Simulation summary

PET-OMat-S (machine-learned potential) predicts that Heusler FeCo₂In (ε = +2% along [111], all other strain components zero) has an E_strained − E_unstrained of 4.220 meV per atom and an axial stress under uniaxial loading (tensile positive) of 4.895 GPa.

PET-OMat-S (machine-learned potential) gives CsNbWO₆ (Imma) (ε_biax = +3% in the (100) plane) an E_strained − E_unstrained of 22.50 meV per atom and an avg. in-plane stress (+ = tension) of 7.125 GPa.

GFN1-xTB (tight binding) gives W2S3Se (P3m1) (+2.4% biaxial strain in the (0001) plane, other dimensions held) an E_strained − E_unstrained of 13.97 meV per atom and an avg. in-plane stress (+ = tension) of 5.105 GPa.

MACE-MPA-0 (machine-learned potential) gives Ni₄GeSi₃ (R3) (ε_biax = -1% in the (11-20) plane) an E_strained − E_unstrained of 1.874 meV per atom and an avg. in-plane stress (+ = tension) of -2.570 GPa.

PET-OMAD-S (machine-learned potential) gives NaAlTe₂ (I4/mcm) (uniaxial [100] strain of +1.5%) an E_strained − E_unstrained of 0.126 meV per atom and an axial stress under uniaxial loading (tensile positive) of 0.111 GPa.

PET-OMAD-S (machine-learned potential) predicts that HfZr₂CN₂ (P3m1) (ε = +2.4% along [0001], all other strain components zero) has an E_strained − E_unstrained of 7.860 meV per atom and an axial stress under uniaxial loading (tensile positive) of 8.791 GPa.

GGA-PBEsol predicts that PbSnSeTe (R3m) (-3.6% biaxial strain in the (0001) plane) has an E_strained − E_unstrained of 17.83 meV per atom and an avg. in-plane stress (+ = tension) of -2.679 GPa.

PET-MAD-S 1.6 (machine-learned potential) gives GeSnO₄ (P2₁/c) (ε_biax = +1.6% in the (001) plane) an E_strained − E_unstrained of 5.818 meV per atom and an avg. in-plane stress (+ = tension) of 5.296 GPa.

GGA-PBEsol predicts that TaNb3As2Bi2 (Pmm2) (+3% uniaxial strain along [001]) has an E_strained − E_unstrained of 6.642 meV per atom and an axial stress under uniaxial loading (tensile positive) of 3.454 GPa.

r²SCAN gives NaBiZr2O6 (R3) (-1% biaxial strain in the (10-10) plane) an E_strained − E_unstrained of 1.750 meV per atom and an avg. in-plane stress (+ = tension) of -2.075 GPa.

GGA-PBE gives GaAl₂InO₆ (Cm) (+2% (001) biaxial strain, out-of-plane dimension fixed) an E_strained − E_unstrained of 7.071 meV per atom and an avg. in-plane stress (+ = tension) of 5.637 GPa.

GGA-PBEsol predicts that potassium tetrasilicate (K₂Si₄O₉) (P-1) (ε = -2.4% along [100], all other strain components zero) has an E_strained − E_unstrained of 2.168 meV per atom and an axial stress under uniaxial loading (tensile positive) of -1.492 GPa.

PET-OMat-S (machine-learned potential) gives CrMoN₂ (P-3m1) (uniaxial [1-100] strain of +2.25%) an E_strained − E_unstrained of 4.188 meV per atom and an axial stress under uniaxial loading (tensile positive) of 6.239 GPa.

GGA-PBEsol gives hafnium zirconate (HfZrO₄) (Pmmn) (ε_biax = +0.75% in the (001) plane) an E_strained − E_unstrained of 2.038 meV per atom and an avg. in-plane stress (+ = tension) of 4.338 GPa.

vdW-DF-cx gives silver tetrafluoroaurate (AgAuF₄) (I4/mcm) (ε_biax = -1% in the (001) plane) an E_strained − E_unstrained of 0.481 meV per atom and an avg. in-plane stress (+ = tension) of -0.594 GPa.

PET-MAD-S 1.6 (machine-learned potential) predicts that In₂GaAlSb₄ (P3m1) (ε_biax = -2.4% in the (0001) plane) has an E_strained − E_unstrained of 11.88 meV per atom and an avg. in-plane stress (+ = tension) of -2.526 GPa.